{"formula": "iron aluminum silicide Fe4Al3Si", "sg": "#123", "case": "(110) facet, 7.9 Å thin film", "xc": "r2SCAN meta-GGA", "net moment [μB/atom]": 0.7}
{"formula": "CoPt2", "sg": "I41/amd", "xc": "HSE06 hybrid DFT", "net moment [μB/atom]": 0.9}